{"compound": "IrPt2CuAl8", "space_group": "C222", "system": "neutral Pt vacancy (next to 8 Al and 2 Ir), 36-atom cell, from the pure elements", "method": "DFT (PBEsol)", "defect formation energy [eV]": 2.09}
{"compound": "Cu₈Ni", "space_group": "I4/mmm", "method": "DFT (PBEsol)", "energy of formation [eV per atom]": 0.00}